Ba2Te3(110) surface (I41md, No. 109), film thickness 9.4 Å | optB88-vdW | ionization potential: 4.6 eV